an isolated system of one neutral hafnium atom and one neutral lead atom (zero of energy at infinitely separated atoms, lowest electronic state obtained) was studied in scalar-relativistic LDA (remark: not checked against measurements), where its interaction energy (0.45 Å apart) equals 7774.5 eV, its interaction energy (0.5 Å apart) equals 5434.4 eV, its interaction energy (0.6 Å apart) equals 2781.7 eV, its interaction energy (0.7 Å apart) equals 1539.5 eV, its interaction energy (0.8 Å apart) equals 891.1 eV and its interaction energy (0.9 Å apart) equals 534.8 eV.
Within scalar-relativistic CCSD(T), an isolated pair of neutral Fe and Ge atoms (lowest electronic state found, relative to the separate atoms) (remark: not checked against measurements) is found to have an interaction energy (1.3 Å apart) of 23.17 eV, an interaction energy (1.4 Å apart) of 14.01 eV, an interaction energy (1.8 Å apart) of 0.393 eV and an interaction energy (2 Å apart) of -1.149 eV.
Within scalar-relativistic PBE0, an isolated system of one neutral scandium atom and one neutral tungsten atom (zero of energy at infinitely separated atoms, lowest electronic state obtained) (remark: not checked against measurements; lacks spin-orbit coupling, which matters here) is found to have an interaction energy (1 Å apart) of 133.3 eV, an interaction energy (1.1 Å apart) of 82.31 eV, an interaction energy (1.2 Å apart) of 50.65 eV, an interaction energy (1.3 Å apart) of 30.37 eV, an interaction energy (1.4 Å apart) of 17.55 eV and an interaction energy (1.5 Å apart) of 9.660 eV.
an isolated system of one neutral technetium atom and one neutral antimony atom (zero of energy at infinitely separated atoms, lowest electronic state obtained) was studied in scalar-relativistic Hartree-Fock (remark: not checked against measurements), where its interaction energy (1.4 Å apart) equals 54.10 eV, its interaction energy (1.5 Å apart) equals 36.42 eV, its interaction energy (1.6 Å apart) equals 24.60 eV, its interaction energy (1.8 Å apart) equals 11.30 eV, its interaction energy (2 Å apart) equals 4.846 eV and its interaction energy (2.2 Å apart) equals 1.845 eV.
Within scalar-relativistic LDA, an isolated system of one neutral oxygen atom and one neutral krypton atom (zero of energy at infinitely separated atoms, lowest electronic state obtained) (remark: not checked against measurements) is found to have an interaction energy (1.6 Å apart) of 0.322 eV, an interaction energy (1.8 Å apart) of -0.123 eV, an interaction energy (2 Å apart) of 0.200 eV, an interaction energy (2.2 Å apart) of -0.118 eV, an interaction energy (2.4 Å apart) of -0.237 eV and an interaction energy (2.6 Å apart) of -0.232 eV.
an isolated system of one neutral potassium atom and one neutral tin atom (zero of energy at infinitely separated atoms, lowest electronic state obtained) was studied in scalar-relativistic CCSD(T) (remark: not checked against measurements), where its interaction energy (0.7 Å apart) equals 586.4 eV, its interaction energy (0.8 Å apart) equals 361.6 eV, its interaction energy (0.9 Å apart) equals 235.0 eV, its interaction energy (1 Å apart) equals 158.5 eV, its interaction energy (1.1 Å apart) equals 109.4 eV and its interaction energy (1.2 Å apart) equals 76.04 eV.
Within scalar-relativistic Hartree-Fock, an isolated system of one neutral boron atom and one neutral gallium atom (zero of energy at infinitely separated atoms, lowest electronic state obtained) (remark: not checked against measurements) is found to have an interaction energy (0.8 Å apart) of 69.04 eV, an interaction energy (0.9 Å apart) of 45.02 eV, an interaction energy (1 Å apart) of 30.16 eV, an interaction energy (1.1 Å apart) of 20.40 eV, an interaction energy (1.2 Å apart) of 13.63 eV and an interaction energy (1.3 Å apart) of 8.492 eV.
an isolated pair of neutral S and Ru atoms (lowest electronic state found, relative to the separate atoms) was studied in scalar-relativistic PBE0 (remark: not checked against measurements), where its interaction energy (0.6 Å apart) equals 738.8 eV, its interaction energy (0.7 Å apart) equals 448.8 eV, its interaction energy (0.8 Å apart) equals 277.9 eV, its interaction energy (0.9 Å apart) equals 168.2 eV, its interaction energy (1 Å apart) equals 100.9 eV and its interaction energy (1.1 Å apart) equals 61.08 eV.
Within scalar-relativistic ωB97M-V, an isolated pair of neutral Be and I atoms (lowest electronic state found, relative to the separate atoms) (remark: not checked against measurements) is found to have an interaction energy (0.45 Å apart) of 651.5 eV, an interaction energy (0.5 Å apart) of 495.4 eV, an interaction energy (0.6 Å apart) of 293.5 eV, an interaction energy (0.7 Å apart) of 179.3 eV, an interaction energy (0.8 Å apart) of 114.1 eV and an interaction energy (0.9 Å apart) of 75.52 eV.
Within scalar-relativistic Hartree-Fock, an isolated system of one neutral nitrogen atom and one neutral titanium atom (zero of energy at infinitely separated atoms, lowest electronic state obtained) (remark: not checked against measurements) is found to have an interaction energy (1.4 Å apart) of 1.433 eV.
Within scalar-relativistic MP2, an isolated pair of neutral N and S atoms (lowest electronic state found, relative to the separate atoms) (remark: not checked against measurements) is found to have an interaction energy (0.35 Å apart) of 786.3 eV, an interaction energy (0.4 Å apart) of 558.2 eV, an interaction energy (0.45 Å apart) of 408.9 eV, an interaction energy (0.5 Å apart) of 308.6 eV, an interaction energy (0.6 Å apart) of 189.4 eV and an interaction energy (0.7 Å apart) of 118.1 eV.
Within scalar-relativistic LDA, an isolated system of one neutral potassium atom and one neutral tungsten atom (zero of energy at infinitely separated atoms, lowest electronic state obtained) (remark: not checked against measurements; lacks spin-orbit coupling, which matters here) is found to have an interaction energy (1.6 Å apart) of 10.48 eV, an interaction energy (1.8 Å apart) of 4.263 eV, an interaction energy (2 Å apart) of 1.442 eV, an interaction energy (2.2 Å apart) of 0.030 eV, an interaction energy (2.4 Å apart) of -0.785 eV and an interaction energy (2.6 Å apart) of -1.271 eV.
Within scalar-relativistic CCSD(T), an isolated system of one neutral strontium atom and one neutral tantalum atom (zero of energy at infinitely separated atoms, lowest electronic state obtained) (remark: not checked against measurements; lacks spin-orbit coupling, which matters here) is found to have an interaction energy (1.1 Å apart) of 145.8 eV, an interaction energy (1.2 Å apart) of 95.63 eV, an interaction energy (1.3 Å apart) of 63.28 eV, an interaction energy (1.4 Å apart) of 42.33 eV, an interaction energy (1.5 Å apart) of 28.23 eV and an interaction energy (1.6 Å apart) of 18.82 eV.
Within scalar-relativistic LDA, an isolated pair of neutral H and P atoms (lowest electronic state found, relative to the separate atoms) (remark: not checked against measurements) is found to have an interaction energy (0.25 Å apart) of 252.0 eV, an interaction energy (0.3 Å apart) of 178.0 eV, an interaction energy (0.35 Å apart) of 131.6 eV, an interaction energy (0.4 Å apart) of 99.93 eV, an interaction energy (0.45 Å apart) of 76.77 eV and an interaction energy (0.5 Å apart) of 59.08 eV.
Within scalar-relativistic LDA, an isolated system of one neutral zinc atom and one neutral cesium atom (zero of energy at infinitely separated atoms, lowest electronic state obtained) (remark: not checked against measurements) is found to have an interaction energy (1.3 Å apart) of 50.73 eV, an interaction energy (1.4 Å apart) of 34.89 eV, an interaction energy (1.5 Å apart) of 24.27 eV, an interaction energy (1.6 Å apart) of 17.08 eV, an interaction energy (1.8 Å apart) of 8.796 eV and an interaction energy (2 Å apart) of 4.778 eV.
Within scalar-relativistic LDA, an isolated pair of neutral Ca and W atoms (lowest electronic state found, relative to the separate atoms) (remark: not checked against measurements) is found to have an interaction energy (0.3 Å apart) of 8417.6 eV, an interaction energy (0.35 Å apart) of 5615.4 eV, an interaction energy (0.4 Å apart) of 3852.3 eV, an interaction energy (0.45 Å apart) of 2692.8 eV, an interaction energy (0.5 Å apart) of 1928.1 eV and an interaction energy (0.6 Å apart) of 1059.1 eV.
Within scalar-relativistic PBE0, an isolated system of one neutral strontium atom and one neutral yttrium atom (zero of energy at infinitely separated atoms, lowest electronic state obtained) (remark: not checked against measurements) is found to have an interaction energy (0.3 Å apart) of 9310.7 eV, an interaction energy (0.35 Å apart) of 6207.3 eV, an interaction energy (0.4 Å apart) of 4343.4 eV, an interaction energy (0.45 Å apart) of 3180.0 eV, an interaction energy (0.5 Å apart) of 2291.6 eV and an interaction energy (0.6 Å apart) of 1241.8 eV.
Within scalar-relativistic MP2, an isolated system of one neutral helium atom and one neutral gold atom (zero of energy at infinitely separated atoms, lowest electronic state obtained) (remark: not checked against measurements) is found to have an interaction energy (0.8 Å apart) of 51.49 eV, an interaction energy (0.9 Å apart) of 31.46 eV, an interaction energy (1 Å apart) of 19.35 eV, an interaction energy (1.1 Å apart) of 11.98 eV, an interaction energy (1.2 Å apart) of 7.499 eV and an interaction energy (1.3 Å apart) of 4.797 eV.
an isolated pair of neutral Al and Ag atoms (lowest electronic state found, relative to the separate atoms) was studied in scalar-relativistic Hartree-Fock (remark: not checked against measurements), where its interaction energy (1.8 Å apart) equals 3.275 eV, its interaction energy (2 Å apart) equals 1.239 eV and its interaction energy (2.2 Å apart) equals 0.180 eV.
an isolated system of one neutral calcium atom and one neutral copper atom (zero of energy at infinitely separated atoms, lowest electronic state obtained) was studied in scalar-relativistic MP2 (remark: not checked against measurements), where its interaction energy (0.6 Å apart) equals 565.1 eV, its interaction energy (0.7 Å apart) equals 312.9 eV, its interaction energy (0.8 Å apart) equals 185.6 eV, its interaction energy (0.9 Å apart) equals 115.6 eV, its interaction energy (1 Å apart) equals 73.41 eV and its interaction energy (1.1 Å apart) equals 46.56 eV.
Within scalar-relativistic Hartree-Fock, an isolated system of one neutral antimony atom and one neutral mercury atom (zero of energy at infinitely separated atoms, lowest electronic state obtained) (remark: not checked against measurements) is found to have an interaction energy (1.5 Å apart) of 42.64 eV, an interaction energy (1.6 Å apart) of 28.59 eV, an interaction energy (1.8 Å apart) of 13.23 eV, an interaction energy (2 Å apart) of 6.448 eV, an interaction energy (2.2 Å apart) of 3.144 eV and an interaction energy (2.4 Å apart) of 1.555 eV.
Within scalar-relativistic CCSD(T), an isolated pair of neutral Br and Te atoms (lowest electronic state found, relative to the separate atoms) (remark: not checked against measurements) is found to have an interaction energy (2 Å apart) of 0.670 eV, an interaction energy (2.2 Å apart) of -1.556 eV and an interaction energy (2.4 Å apart) of -2.222 eV.
an isolated pair of neutral Si and Ar atoms (lowest electronic state found, relative to the separate atoms) was studied in scalar-relativistic PBE0 (remark: not checked against measurements), where its interaction energy (1 Å apart) equals 79.56 eV, its interaction energy (1.1 Å apart) equals 53.08 eV, its interaction energy (1.2 Å apart) equals 34.96 eV, its interaction energy (1.3 Å apart) equals 22.96 eV, its interaction energy (1.4 Å apart) equals 15.11 eV and its interaction energy (1.5 Å apart) equals 10.00 eV.
an isolated system of one neutral sodium atom and one neutral xenon atom (zero of energy at infinitely separated atoms, lowest electronic state obtained) was studied in scalar-relativistic Hartree-Fock (remark: not checked against measurements), where its interaction energy (0.6 Å apart) equals 683.1 eV, its interaction energy (0.7 Å apart) equals 429.8 eV, its interaction energy (0.8 Å apart) equals 268.7 eV, its interaction energy (0.9 Å apart) equals 169.2 eV, its interaction energy (1 Å apart) equals 110.1 eV and its interaction energy (1.1 Å apart) equals 74.58 eV.